## Au$_3$Cu intermetallic, film with its surfaces parallel to the (0001) planes, t$_{film}$ ≈ 12 Å, surface ∥ parent {0001}_hex, Ag replacing the outermost Au
vdW-DF3-opt2 results
remark: doubtful
near-Fermi-level density of states (DOS, window half-width ≈ 0.2 eV): 0.492 states/eV per atom

## Nb$_2$AlC MAX phase (space group #194), O-for-C substitution (O$_\text{C}$), 1/8 substitution
r2SCAN results
near-Fermi-level density of states (DOS, window half-width ≈ 0.4 eV): 0.361 states/eV per atom

## NbWS$_3$Se, neutral Se on the S site (Se$_\text{S}$) (site 2 of 3) in a sheet, 36-atom cell, chemical potentials of the pure elements
PBEsol results
defect formation energy: 0.45 eV

## BeCN2 (space group I-42d), (110) surface, 8.1 Å film
HSEsol results
calculated bandgap: 5.90 eV

## Mg$_2$RuSn intermetallic (space group #194), (11-20) surface, film 9.1 angstroms in thickness
PBEsol results
near-Fermi-level density of states (DOS, window half-width ≈ 0.2 eV): 0.522 states/eV per atom

## Na4RuH6 (space group R-3c), Mn substituting for Ru, 1 in 4
r2SCAN results
lattice constant a: 9.017 Å
lattice constant c: 11.24 Å
average of the 6 shortest interatomic distances from the doping site: 1.706 Å
relative variation of the volume per atom: -0.813 %

## Ca2ZrPd9 (space group P4/mmm)
HSE06 results
near-Fermi-level density of states (DOS, window half-width ≈ 0.4 eV): 0.323 states/eV per atom

## AgZn$_4$In intermetallic (space group #216), neutral In-site vacancy (V$_\text{In}$), simulation box of 24 atoms
OFR2 results
remark: doubtful
near-Fermi-level density of states (DOS, window half-width ≈ 0.4 eV): 0.305 states/eV per atom